Computed values

| Crystal | Symmetry | System | Functional | Remark | Result |
|---|---|---|---|---|---|
| TiNbCo₄ | Pmma, orthorhombic | +1.6% biaxial strain in the (010) plane | DFT (PBEsol) | doubtful | net magnetic moment μ 0.3 μ_B/atom |
| Ge2SbGaTe5 | P3m1 | +3% biaxial strain in the (0001) plane | rev-vdW-DF2 | doubtful | density of electronic states g(E) within roughly 0.2 eV on either side of the Fermi level 0.218 states/eV per atom |
| nickel oxide | - | 2D sheet | hybrid DFT (HSE06) | doubtful: this k-mesh is coarse for a metal | work function Φ 5.1 eV |
| lead metastannate | Amm2, orthorhombic | - | DFT-LDA | doubtful: it includes the strain energy of another functional's geometry | formation enthalpy -1.7 eV atom⁻¹ |